Compound	Symmetry	Theory	Remark	top zone-centre optical mode [cm-1]	lab value
HfSe3	P21/m	r2SCAN+rVV10	without LO-TO splitting	292	highest zone-centre phonon 296 cm⁻¹ (298 K, Ag mode, Raman)
Mn2CrVSe6	R3	r2SCAN	without LO-TO splitting	240	-
Nb3Si(PO4)6	R3	PBEsol+U	has imaginary modes; without LO-TO splitting	1283	-
Ba3Ta2VO9	P-3m1	r2SCAN+U	without LO-TO splitting	794	-
Tl3AsO4	P63	r2SCAN	without LO-TO splitting	797	-
Al4GeS7	Pmn21	r2SCAN	without LO-TO splitting	550	-
Na5TaO5	C2/c	r2SCAN	without LO-TO splitting	765	-
BiNiSe	P213	r2SCAN	without LO-TO splitting	198	-
BiScO3	P21/c	r2SCAN	without LO-TO splitting	629	-
Sr3BiO3Cl3	Pnma	r2SCAN	without LO-TO splitting	621	-
Cu2ZnSiSe4	I-4	r2SCAN	without LO-TO splitting	389	-
ordered Ba0.5Sr0.5AgTeF	P4mm	r2SCAN	without LO-TO splitting	251	-
CaB2S4	Pbcn	r2SCAN	without LO-TO splitting	1003	-
LaB3O6	P21/c	r2SCAN	without LO-TO splitting	1220	-
Ca2MgAs2	Cmc21	r2SCAN+rVV10	without LO-TO splitting	313	-
SnNTe	P21/c	r2SCAN+rVV10	has imaginary modes; without LO-TO splitting	2373	-